Simulation summary

MgLa3Al2 in P4/mmm was studied in PET-MAD-S 1.6 (machine-learned potential), where its volume equals 29.1 Å^3/atom.
the fluorite-type AuIn2 (311) surface (thickness t = 7.9 Å) was studied in PET-OMat-S (machine-learned potential), where its surface energy equals 0.61 J m-2.
the PdCrO4 (100) surface in I41md (thickness t = 9.5 Å) was studied in HISS, where its magnetic moment equals 0.22 Bohr magnetons per atom.
Na4TlI5 in Immm was studied in WC, where its calculated minimum direct energy gap equals 3.150 eV.
Within HSE06, a neutral P interstitial in La2Pd5P2 in P4/mmm (36-atom cell, from the pure elements) (remark: doubtful: it includes the strain energy of another functional's geometry) is found to have a defect formation energy of 0.23 eV.
Within optB86b-vdW, the MgRuO4 (001) surface in P2/c (thickness t = 12.6 Å) is found to have a WF of 5.87 eV.
Y6GaSb2 in P-62m was studied in PET-OMat-S (machine-learned potential), where its bulk modulus B_0 equals 59 GPa.
Within rVV10, Nb3S4 in P-3m1 is found to have a density of states within about 0.4 eV of the Fermi energy of 0.344 states/eV per atom.
Within r²SCAN, a neutral beryllium vacancy (V_Be) (10-fold site) in Be12Mo in I4/mmm (in the molybdenum-rich limit, using a cell of 52 atoms) is found to have a defect formation energy of 1.61 eV.
Within HSE03, the B1 ZnO (110) surface (thickness t = 7.6 Å) is found to have a valence band maximum below the vacuum level of 5.76 eV. Measurements on ZnO (P63mc) find an ionisation energy of 7.47 eV.
Within r²SCAN, LaYNiCu in Amm2 is found to have a lattice parameter a of 4.383 Å, a b of 3.809 Å and a c of 10.70 Å.
Within GGA-PBEsol, the LaAsS (010) surface in Pnma (thickness t = 5.9 Å) is found to have a WF of 4.11 eV.
Within HISS, the PdNiCu2 (10-10) surface in R-3m (thickness t = 5.2 Å) (remark: doubtful) is found to have a WF of 4.37 eV.
Within PBEsol+D3, the GaBiO4 (100) surface in Cmmm (thickness t = 9.9 Å) is found to have a calculated band-gap energy of 0.00 eV.
Within r²SCAN, CaPd2Sn in P63/mmc is found to have a formation energy per atom of -0.76 eV atom⁻¹.
CdSnZn2Te4 in C2/m was studied in HSE06 (remark: doubtful: it includes the strain energy of another functional's geometry), where its formation energy per atom equals -0.31 eV atom⁻¹.